Relaxed structures from a DFT study of a Si vacancy near the interface of Al2O3 on Si(001)

They can include metastable forms and reference structures, such as a clean host or a free molecule. Learned potentials proposed many of the starting structures, and made any amorphous part.

A periodic cell (Al54H4O93Si103, charge +1, net moment 1 μB), relaxed in r2SCAN:
254
Lattice="10.8885 0 0 0 10.8885 0 0.0498 0.3116 31.9149" pbc="T T T"
O 1.466 4.254 0.063
O 4.043 7.1 0.121
Si 8.389 2.58 0.547
Si 0.245 5.296 0.536
Si 5.116 5.925 0.525
Si 6.032 10.43 0.505
Si 10.714 0.444 0.671
Si 2.578 3.187 0.69
Si 3.052 8.263 0.721
Si 7.763 8.763 0.652
Si 1.395 6.972 1.827
Si 6.82 6.972 1.835
Si 6.913 1.336 1.87
Si 9.581 4.157 1.887
Si 9.52 9.705 1.894
Si 1.448 1.549 1.953
Si 4.125 4.335 1.973
Si 4.326 9.688 2.003
Si 5.537 2.842 3.144
Si 2.854 0.164 3.236
Si 8.22 5.589 3.157
Si 0.05 8.334 3.197
Si 0.031 2.847 3.328
Si 2.733 5.652 3.305
Si 8.267 0.138 3.389
Si 5.562 8.273 3.364
Si 6.872 4.213 4.536
Si 4.165 1.544 4.597
Si 1.395 4.236 4.647
Si 9.568 6.962 4.558
Si 1.446 9.705 4.592
Si 4.127 6.952 4.659
Si 6.899 9.647 4.705
Si 9.655 1.503 4.757
Si 2.829 2.917 5.949
Si 5.514 5.563 5.934
Si 5.494 0.158 5.975
Si 8.194 2.874 5.969
Si 0.033 5.615 5.958
Si 2.759 8.315 5.965
Si 8.258 8.285 6.005
Si 0.148 0.128 6.1
Si 6.847 1.513 7.346
Si 4.151 4.24 7.316
Si 9.569 4.229 7.3
Si 6.852 6.928 7.313
Si 1.398 6.964 7.332
Si 4.077 9.706 7.304
Si 9.613 9.661 7.353
Si 2.626 0.155 8.604
Si 8.216 0.128 8.679
Si 5.465 2.871 8.68
Si 10.865 2.874 8.722
Si 2.777 5.59 8.66
Si 8.195 5.572 8.72
Si 0.037 8.294 8.709
Si 5.463 8.31 8.682
Si 4.033 1.505 9.947
Si 1.418 4.206 9.997
Si 9.549 6.96 10.046
Si 6.845 9.659 10.027
Si 9.559 1.47 10.075
Si 6.83 4.208 10.056
Si 4.123 6.935 10.053
Si 1.359 9.682 10.056
Si 5.461 0.165 11.312
Si 2.731 2.831 11.377
Si 8.159 2.852 11.432
Si 0.019 5.585 11.354
Si 5.52 5.599 11.433
Si 2.751 8.295 11.395
Si 8.191 8.307 11.432
Si 10.9 0.119 11.478
Si 4.148 4.162 12.681
Si 9.527 4.269 12.702
Si 4.162 9.678 12.658
Si 1.388 1.505 12.799
Si 6.79 1.465 12.8
Si 1.366 6.92 12.753
Si 6.888 6.949 12.845
Si 9.499 9.662 12.849
Si 2.806 5.507 13.994
Si 10.828 2.923 14.055
Si 5.512 8.411 14.093
Si 2.838 10.978 14.056
Si 5.431 2.848 14.158
Si 8.258 5.555 14.226
Si 10.86 8.254 14.158
Si 8.115 11.019 14.257
Si 4.132 6.959 15.245
Si 1.427 4.177 15.357
Si 1.419 9.658 15.359
Si 9.471 1.641 15.504
Si 6.81 4.177 15.528
Si 4.084 1.455 15.554
Si 9.586 6.923 15.681
Si 6.745 9.67 15.712
Si 0.428 0.583 16.409
Si 2.138 2.263 16.567
Si 5.668 5.89 16.637
Si 2.661 8.127 16.612
Si 0.508 5.789 16.759
Si 7.938 2.713 17.041
Si 7.96 8.087 17.023
Si 5.575 0.419 17.102
O 1.56 7.006 17.145
O 6.838 6.889 17.266
O 6.952 1.368 17.503
H 0.106 0.286 17.831
H 4.872 5.348 17.755
O 3.599 8.704 17.779
O 2.194 2.335 18.224
O 0.428 5.02 18.198
O 8.511 8.742 18.384
O 8.281 3.344 18.461
O 5.177 0.361 18.732
Al 1.618 0.841 19.293
Al 1.061 3.617 19.25
O 1.506 10.019 19.255
Al 7.022 0.873 19.416
Al 3.75 8.254 19.443
O 8.783 0.601 19.593
O 2.507 4.657 19.581
O 5.454 7.613 19.572
O 0.342 2.039 19.67
O 5.425 4.694 19.81
Al 1.174 6.039 19.754
O 7.932 5.609 19.85
Al 8.652 9.624 19.929
Al 6.268 6.151 20.023
O 2.263 7.465 19.983
Al 7.637 3.772 20.145
O 10.703 7.199 20.082
O 6.584 2.289 20.309
Al 0.87 8.775 20.344
O 6.909 10.149 20.305
Al 4.436 11.076 20.429
O 2.894 1.037 20.514
Al 9.833 1.589 20.625
Al 3.914 4.419 20.566
O 0.284 4.671 20.57
Al 9.136 6.622 20.7
O 4.291 9.378 20.701
O 10.185 9.625 20.791
Al 6.038 8.69 20.974
O 8.097 8.102 21.08
O 9.077 3.123 21.153
O 4.145 3.027 21.621
O 6.113 6.63 21.768
O 5.24 0.72 21.923
O 10.628 0.923 22.036
O 6.938 4.055 22.045
O 3.42 5.492 21.992
Al 2.82 1.907 22.06
Al 5.86 2.493 22.063
Al 10.456 4.428 22.147
O 1.395 9.205 22.099
O 9.097 5.68 22.228
O 1.536 3.118 22.372
Al 10.657 10.027 22.509
Al 4.665 6.463 22.744
O 6.237 9.131 22.738
O 7.379 1.664 22.9
Al 8.222 8.441 22.886
Al 6.685 10.924 22.912
Al 8.338 3.113 22.967
Al 2.191 4.644 22.975
O 0.736 5.604 23.049
Al 7.239 5.57 23.096
O 10.013 8.298 23.169
O 8.371 10.214 23.249
O 2.186 0.89 23.33
O 3.999 7.958 23.26
O 10.082 3.16 23.442
Al 2.444 8.766 23.402
Al 0.436 1.794 23.513
Al 10.921 6.989 23.944
O 5.307 2.727 23.962
O 5.505 5.565 23.973
O 7.672 7.143 23.955
O 10.769 10.815 24.239
O 7.966 4.343 24.305
Al 4.999 9.172 24.277
O 3.008 4.134 24.431
O 5.756 10.822 24.503
O 1.482 7.839 24.57
Al 4.774 4.203 24.705
O 3.222 9.757 24.714
Al 9.155 10.478 24.837
Al 2.169 0.437 25.083
Al 5.098 1.418 25.088
O 1.056 2.051 25.297
O 10.273 6.151 25.353
Al 8.888 5.058 25.588
Al 7.419 7.676 25.645
O 5.73 8.287 25.648
O 3.467 1.569 25.691
O 8.579 9.04 25.701
Al 2.338 3.148 25.848
O 8.58 0.603 26.189
Al 2.019 8.436 26.194
O 7.742 6.096 26.445
O 1.458 10.218 26.433
O 4.522 4.344 26.484
O 5.896 2.012 26.564
O 1.87 4.897 26.578
O 9.888 4.224 26.811
O 3.49 7.439 26.757
Al 0.297 5.744 26.913
Al 3.422 5.705 27.058
Al 7.377 1.367 27.179
O 0.817 7.518 27.181
Al 5.209 8.114 27.422
Al 8.252 9.75 27.364
O 2.767 2.88 27.725
Al 4.753 2.863 27.679
O 7.269 8.289 27.681
Al 0.43 10.865 27.732
Al 9.688 2.98 27.993
O 9.962 9.725 27.964
O 7.979 2.646 28.18
Al 7.635 6.588 28.172
O 7.077 10.886 28.223
O 10.639 1.525 28.329
O 5.675 6.541 28.262
O 4.707 9.42 28.402
O 9.452 6.894 28.544
Al 10.665 8.132 28.486
O 0.526 5.23 28.686
O 4.458 1.351 28.786
Al 1.925 4.197 28.826
O 3.339 5.277 28.839
Al 2.728 1.541 28.946
O 1.817 10.942 28.931
O 5.623 3.773 28.962
Al 5.482 10.753 29.128
O 7.977 5.224 29.3
Al 5.021 5.397 29.41
Al 7.306 3.634 29.534
Al 9.829 5.412 29.622
O 9.916 3.511 29.688
O 1.668 2.705 29.881
O 0.59 8.571 29.895
Al 10.879 2.078 30.162
Al 1.422 9.94 30.368
O 5.742 10.926 30.854
O 0.412 0.433 31.027
O 5.536 5.561 31.033
O 7.544 3.163 31.167
O 10.297 6.008 31.185
H 8.249 8.709 31.186
H 3.437 2.873 31.525
O 2.628 9.63 31.518
O 9.803 1.988 31.891

A periodic cell (Al54H4O93Si103, charge +1, net moment 1 μB), relaxed in r2SCAN:
254
Lattice="10.8885 0 0 0 10.8885 0 0.0498 0.3116 31.9149" pbc="T T T"
O 1.477 4.274 0.076
O 4.04 7.111 0.132
Si 8.378 2.595 0.547
Si 0.247 5.312 0.534
Si 5.114 5.936 0.533
Si 6.015 10.443 0.498
Si 10.707 0.458 0.676
Si 2.585 3.206 0.706
Si 3.045 8.276 0.723
Si 7.751 8.778 0.652
Si 1.388 6.989 1.823
Si 6.814 6.988 1.848
Si 6.878 1.354 1.85
Si 9.573 4.179 1.878
Si 9.505 9.718 1.895
Si 1.442 1.568 1.957
Si 4.133 4.356 1.999
Si 4.32 9.697 2.009
Si 2.849 0.181 3.238
Si 5.548 2.859 3.178
Si 8.222 5.602 3.171
Si 0.043 8.343 3.197
Si 0.018 2.872 3.323
Si 2.723 5.68 3.31
Si 8.215 0.154 3.359
Si 5.552 8.285 3.378
Si 4.17 1.549 4.606
Si 6.905 4.233 4.583
Si 1.394 4.268 4.633
Si 9.564 6.971 4.574
Si 1.433 9.715 4.575
Si 9.578 1.522 4.689
Si 4.12 6.975 4.677
Si 6.89 9.655 4.713
Si 0.059 0.171 6.014
Si 5.503 0.179 6
Si 2.784 2.917 5.971
Si 0.055 5.627 5.989
Si 5.512 5.572 5.954
Si 8.257 8.295 6.024
Si 2.758 8.362 5.983
Si 8.261 2.894 6.053
Si 1.472 1.526 7.329
Si 4.154 4.246 7.327
Si 6.867 6.921 7.333
Si 1.414 6.995 7.34
Si 4.116 9.705 7.337
Si 6.862 1.528 7.372
Si 9.644 4.279 7.398
Si 9.607 9.676 7.361
Si 8.219 0.133 8.702
Si 5.475 2.884 8.701
Si 2.761 5.585 8.661
Si 0.052 8.322 8.717
Si 5.47 8.292 8.709
Si 2.737 0.155 8.757
Si 8.229 5.572 8.763
Si 1.315 4.18 9.856
Si 4.124 1.513 10.05
Si 6.846 9.654 10.047
Si 9.51 1.444 10.13
Si 6.837 4.213 10.081
Si 4.113 6.92 10.07
Si 9.557 6.996 10.069
Si 1.376 9.664 10.109
Si 2.649 2.827 11.307
Si 10.9 5.545 11.308
Si 5.504 0.159 11.376
Si 5.507 5.591 11.441
Si 2.742 8.268 11.423
Si 10.892 0.117 11.489
Si 8.156 2.835 11.451
Si 8.184 8.313 11.453
Si 4.093 4.154 12.645
Si 9.521 4.267 12.703
Si 4.16 9.665 12.675
Si 1.372 1.508 12.799
Si 6.802 1.459 12.848
Si 1.357 6.881 12.751
Si 6.876 6.945 12.857
Si 9.489 9.66 12.871
Si 2.79 5.488 14.001
Si 5.388 2.837 14.143
Si 10.817 2.922 14.062
Si 5.503 8.402 14.109
Si 2.828 10.975 14.051
Si 8.247 5.547 14.225
Si 10.849 8.227 14.156
Si 8.122 11.018 14.293
Si 4.119 6.946 15.251
Si 1.407 9.648 15.349
Si 1.418 4.164 15.37
Si 9.473 1.642 15.527
Si 6.783 4.168 15.51
Si 4.069 1.445 15.557
Si 9.571 6.909 15.69
Si 6.737 9.659 15.729
Si 0.424 0.569 16.419
Si 2.129 2.25 16.577
Si 5.657 5.876 16.64
Si 2.649 8.12 16.61
Si 0.498 5.782 16.765
Si 7.916 2.712 17.038
Si 7.947 8.073 17.036
Si 5.564 0.412 17.106
O 1.545 7.004 17.15
O 6.825 6.873 17.277
O 6.94 1.363 17.506
H 0.103 0.26 17.84
H 4.864 5.325 17.756
O 3.586 8.703 17.776
O 2.192 2.331 18.233
O 0.42 5.016 18.206
O 8.5 8.73 18.396
O 8.246 3.356 18.455
O 5.164 0.361 18.735
Al 1.612 0.84 19.301
Al 1.062 3.615 19.255
O 1.509 10.017 19.264
Al 7.012 0.875 19.418
Al 3.738 8.262 19.443
O 8.773 0.603 19.596
O 2.509 4.659 19.577
O 5.442 7.62 19.572
O 0.333 2.039 19.669
O 5.432 4.694 19.816
Al 1.17 6.039 19.756
O 7.926 5.618 19.853
Al 8.643 9.626 19.933
Al 6.263 6.162 20.019
O 2.256 7.465 19.987
Al 7.612 3.78 20.144
O 10.698 7.198 20.088
O 6.572 2.288 20.314
Al 0.864 8.774 20.348
O 6.898 10.152 20.31
Al 4.428 11.079 20.434
O 2.886 1.04 20.522
Al 9.823 1.597 20.625
Al 3.914 4.422 20.566
O 0.293 4.668 20.58
Al 9.127 6.63 20.701
O 4.281 9.381 20.706
O 10.179 9.628 20.791
Al 6.025 8.693 20.979
O 9.063 3.13 21.148
O 8.091 8.109 21.086
O 4.14 3.032 21.623
O 6.104 6.639 21.767
O 5.227 0.724 21.932
O 10.62 0.928 22.035
O 6.929 4.06 22.048
O 3.414 5.495 21.991
Al 2.82 1.907 22.067
Al 5.852 2.496 22.068
Al 10.446 4.437 22.149
O 1.389 9.208 22.102
O 9.09 5.688 22.229
O 1.534 3.115 22.381
Al 10.652 10.033 22.509
Al 4.656 6.468 22.743
O 6.227 9.137 22.742
O 7.371 1.668 22.903
Al 8.216 8.447 22.89
Al 6.676 10.929 22.917
Al 8.33 3.119 22.965
Al 2.184 4.647 22.974
O 0.729 5.607 23.054
Al 7.232 5.576 23.097
O 10.007 8.305 23.172
O 2.182 0.888 23.334
O 3.99 7.963 23.264
O 8.362 10.219 23.253
O 10.074 3.165 23.437
Al 2.438 8.773 23.406
Al 0.431 1.801 23.51
Al 10.916 6.995 23.946
O 5.299 2.731 23.966
O 5.498 5.571 23.972
O 7.665 7.148 23.957
O 10.762 10.822 24.239
O 7.96 4.349 24.306
Al 4.992 9.176 24.281
O 3.003 4.14 24.431
O 5.749 10.827 24.509
O 1.475 7.846 24.573
Al 4.767 4.209 24.706
O 3.215 9.759 24.723
Al 9.149 10.485 24.838
Al 2.161 0.445 25.088
Al 5.09 1.424 25.092
O 1.049 2.059 25.296
O 10.265 6.16 25.355
Al 8.881 5.066 25.589
Al 7.414 7.682 25.646
O 5.725 8.291 25.65
O 3.46 1.578 25.697
O 8.573 9.046 25.703
Al 2.329 3.159 25.848
O 8.575 0.61 26.192
Al 2.016 8.445 26.195
O 7.736 6.102 26.448
O 1.451 10.227 26.436
O 4.515 4.352 26.485
O 5.891 2.021 26.566
O 1.863 4.908 26.572
O 9.883 4.232 26.812
O 3.485 7.445 26.758
Al 0.292 5.753 26.912
Al 3.413 5.712 27.058
Al 7.371 1.375 27.179
O 0.813 7.527 27.184
Al 5.203 8.12 27.422
Al 8.246 9.759 27.365
O 2.756 2.892 27.728
Al 4.746 2.873 27.679
O 7.263 8.298 27.683
Al 0.423 10.873 27.735
Al 9.684 2.989 27.994
O 9.956 9.733 27.968
O 7.975 2.654 28.18
Al 7.63 6.598 28.174
O 7.069 10.895 28.223
O 10.636 1.534 28.333
O 5.672 6.551 28.268
O 4.695 9.429 28.393
O 9.448 6.902 28.545
Al 10.661 8.141 28.488
O 0.522 5.236 28.684
O 4.45 1.362 28.784
Al 1.921 4.205 28.834
O 3.333 5.287 28.841
Al 2.721 1.551 28.948
O 1.809 10.952 28.935
O 5.617 3.784 28.963
Al 5.471 10.761 29.121
O 7.973 5.233 29.302
Al 5.015 5.407 29.415
Al 7.3 3.644 29.53
Al 9.826 5.42 29.619
O 9.913 3.52 29.69
O 1.666 2.714 29.892
O 0.584 8.583 29.898
Al 10.875 2.087 30.163
Al 1.416 9.951 30.372
O 5.72 10.924 30.848
O 0.405 0.444 31.033
O 5.526 5.57 31.04
O 7.538 3.173 31.163
O 10.305 6.019 31.178
H 8.229 8.708 31.188
H 3.446 2.897 31.539
O 2.627 9.643 31.518
O 9.794 2.001 31.897

A periodic cell (Al54H4O93Si103, charge +2), relaxed in r2SCAN:
254
Lattice="10.8885 0 0 0 10.8885 0 0.0498 0.3116 31.9149" pbc="T T T"
O 9.724 1.68 0.01
O 1.429 4.229 0.073
O 4.017 7.102 0.138
Si 0.22 5.289 0.53
Si 5.09 5.925 0.533
Si 5.997 10.426 0.49
Si 8.356 2.583 0.554
Si 7.732 8.758 0.638
Si 10.688 0.444 0.677
Si 2.553 3.178 0.696
Si 3.02 8.264 0.73
Si 6.845 1.34 1.843
Si 1.365 6.955 1.813
Si 6.793 6.979 1.844
Si 9.546 4.173 1.886
Si 9.487 9.691 1.88
Si 1.429 1.543 1.965
Si 4.09 4.338 1.983
Si 4.308 9.683 2.009
Si 2.841 0.153 3.244
Si 5.497 2.843 3.154
Si 8.19 5.601 3.172
Si 0.025 8.309 3.176
Si 8.194 0.135 3.335
Si 10.885 2.854 3.312
Si 2.698 5.66 3.31
Si 5.532 8.268 3.377
Si 6.836 4.224 4.541
Si 1.415 9.663 4.547
Si 4.154 1.536 4.621
Si 1.366 4.24 4.634
Si 9.544 6.967 4.582
Si 9.554 1.498 4.664
Si 4.095 6.957 4.675
Si 6.877 9.65 4.705
Si 0.058 0.12 5.937
Si 5.496 0.144 6.008
Si 2.756 2.894 5.968
Si 8.179 2.885 5.953
Si 0.029 5.61 5.972
Si 5.48 5.565 5.952
Si 2.744 8.334 5.984
Si 8.223 8.303 6.032
Si 1.403 1.452 7.321
Si 4.119 4.229 7.328
Si 9.503 4.245 7.329
Si 6.833 6.929 7.342
Si 1.393 6.959 7.343
Si 6.863 1.55 7.374
Si 4.111 9.678 7.353
Si 9.632 9.69 7.361
Si 0.123 2.961 8.56
Si 2.754 0.132 8.719
Si 8.213 0.128 8.681
Si 5.451 2.878 8.7
Si 2.771 5.593 8.678
Si 8.19 5.599 8.722
Si 0.046 8.306 8.714
Si 5.485 8.312 8.692
Si 4.109 1.503 10.043
Si 6.846 4.202 10.047
Si 1.391 4.225 10.06
Si 4.133 6.938 10.068
Si 9.553 6.978 10.056
Si 1.369 9.675 10.078
Si 6.874 9.678 10.073
Si 5.499 0.168 11.375
Si 2.731 2.83 11.392
Si 0.022 5.611 11.375
Si 2.748 8.282 11.448
Si 8.126 2.857 11.469
Si 5.521 5.588 11.472
Si 8.196 8.299 11.452
Si 10.899 10.975 11.496
Si 4.14 4.158 12.706
Si 9.536 4.256 12.69
Si 4.167 9.673 12.685
Si 1.352 1.519 12.788
Si 6.82 1.451 12.84
Si 1.365 6.918 12.791
Si 6.884 6.946 12.865
Si 9.482 9.677 12.857
Si 2.802 5.501 14.028
Si 10.817 2.925 14.077
Si 5.511 8.409 14.126
Si 2.821 10.971 14.058
Si 5.428 2.855 14.182
Si 8.246 5.544 14.233
Si 10.873 8.266 14.175
Si 8.126 11.017 14.303
Si 4.136 6.951 15.268
Si 1.424 4.167 15.378
Si 1.418 9.665 15.377
Si 9.475 1.64 15.532
Si 6.815 4.172 15.544
Si 4.074 1.451 15.56
Si 9.58 6.922 15.677
Si 6.742 9.667 15.743
Si 0.426 0.58 16.438
Si 2.135 2.261 16.594
Si 2.664 8.127 16.629
Si 5.669 5.882 16.66
Si 0.505 5.79 16.77
Si 7.957 8.08 17.041
Si 5.566 0.418 17.125
Si 7.935 2.708 17.067
O 1.559 7.006 17.138
O 6.838 6.883 17.275
O 6.941 1.371 17.512
H 0.087 0.267 17.85
H 4.881 5.32 17.773
O 3.601 8.707 17.789
O 2.198 2.334 18.244
O 0.418 5.023 18.202
O 8.527 8.735 18.388
O 8.286 3.348 18.475
O 5.16 0.365 18.744
Al 1.614 0.842 19.32
Al 1.038 3.623 19.274
O 1.502 10.021 19.255
Al 7.015 0.868 19.443
Al 3.753 8.249 19.457
O 8.776 0.6 19.602
O 2.485 4.658 19.602
O 5.455 7.611 19.572
O 0.33 2.037 19.672
O 5.399 4.704 19.814
Al 1.165 6.043 19.781
O 7.924 5.606 19.863
Al 8.649 9.617 19.94
Al 6.259 6.146 20.042
O 2.258 7.467 19.984
O 10.698 7.205 20.095
Al 7.643 3.771 20.17
O 6.579 2.296 20.315
O 6.903 10.135 20.296
Al 0.867 8.78 20.354
O 2.883 1.035 20.539
Al 4.423 11.073 20.452
Al 9.827 1.583 20.64
Al 3.898 4.422 20.583
O 0.249 4.68 20.572
Al 9.135 6.613 20.717
O 4.288 9.373 20.713
O 10.183 9.633 20.796
Al 6.037 8.681 20.987
O 8.098 8.1 21.088
O 9.074 3.115 21.17
O 4.135 3.027 21.631
O 6.104 6.642 21.777
O 5.248 0.718 21.927
O 10.63 0.923 22.045
O 3.412 5.499 22.004
Al 2.797 1.925 22.073
Al 5.852 2.495 22.075
O 6.933 4.059 22.051
O 1.392 9.209 22.106
Al 10.461 4.42 22.167
O 9.092 5.672 22.243
O 1.518 3.144 22.364
Al 10.651 10.027 22.519
O 6.238 9.135 22.745
Al 4.659 6.467 22.757
O 7.374 1.667 22.909
Al 8.216 8.443 22.896
Al 6.684 10.927 22.927
Al 8.333 3.114 22.983
Al 2.184 4.655 22.992
O 0.73 5.613 23.056
Al 7.236 5.57 23.11
O 10.008 8.301 23.175
O 2.17 0.911 23.345
O 3.993 7.962 23.27
O 8.371 10.217 23.253
Al 2.439 8.769 23.412
Al 0.417 1.782 23.54
O 10.076 3.155 23.462
O 5.298 2.728 23.966
O 5.5 5.563 23.98
Al 10.914 6.994 23.956
O 7.667 7.143 23.962
O 10.76 10.82 24.249
O 7.956 4.341 24.317
Al 4.992 9.177 24.284
O 2.999 4.133 24.442
O 5.756 10.824 24.513
O 1.475 7.846 24.582
Al 4.767 4.203 24.714
O 3.221 9.772 24.708
Al 9.146 10.48 24.846
Al 2.169 0.439 25.094
Al 5.093 1.42 25.094
O 1.045 2.046 25.319
O 10.266 6.152 25.363
Al 8.879 5.06 25.598
O 3.463 1.573 25.699
Al 7.41 7.676 25.652
O 5.721 8.286 25.651
O 8.569 9.041 25.707
Al 2.328 3.147 25.858
O 8.576 0.604 26.198
Al 2.006 8.431 26.21
O 1.457 10.215 26.44
O 4.514 4.346 26.491
O 7.731 6.096 26.452
O 5.891 2.016 26.568
O 1.858 4.895 26.595
O 9.877 4.228 26.822
O 3.48 7.437 26.759
Al 0.285 5.745 26.924
Al 3.413 5.705 27.064
Al 7.367 1.365 27.182
O 0.807 7.517 27.198
Al 5.197 8.111 27.422
Al 8.243 9.749 27.37
O 2.759 2.879 27.729
Al 4.744 2.864 27.681
O 7.257 8.29 27.686
Al 0.42 10.867 27.73
Al 9.676 2.979 27.996
O 9.954 9.726 27.972
O 7.969 2.642 28.187
Al 7.621 6.59 28.177
O 7.063 10.884 28.225
O 10.633 1.527 28.331
O 5.664 6.542 28.27
O 4.684 9.418 28.393
Al 10.652 8.133 28.5
O 9.438 6.894 28.551
O 0.511 5.228 28.697
O 4.447 1.35 28.784
Al 1.915 4.198 28.818
O 3.328 5.279 28.846
Al 2.719 1.54 28.947
O 1.801 10.943 28.941
O 5.609 3.772 28.97
Al 5.463 10.749 29.113
O 7.963 5.223 29.305
Al 5.009 5.396 29.415
Al 7.293 3.632 29.532
Al 9.812 5.409 29.621
O 9.901 3.505 29.698
O 1.664 2.707 29.885
O 0.567 8.572 29.917
Al 10.876 2.08 30.153
Al 1.4 9.946 30.375
O 5.7 10.906 30.846
O 0.388 0.444 31.035
O 5.512 5.562 31.045
O 7.522 3.165 31.17
O 10.272 6.008 31.186
H 8.203 8.679 31.176
H 3.423 2.864 31.541
O 2.596 9.642 31.542
